α-GaN, Fe(Ga)–Li(Ga) center, charge +1, spin 3, about Cs symmetry, nucleus: Li with 4 N at 1.97 to 2.20 Å, part of the defect, 3.09 Å from the atom with the most spin; HSE (remark: may be spin-contaminated); ⁷Li Fermi contact coupling A_iso: 1.07 MHz; lithium-7 axial hyperfine parameter (A∥ − a_iso)/2: -0.41 MHz; ⁷Li quadrupolar coupling constant CQ: 0.27 MHz; asymmetry parameter η: 0.37; Voronoi atomic spin population ρ: 0.066 electrons; Ns↑ − Ns↓ in the atom's PAW sphere: 0.001 electrons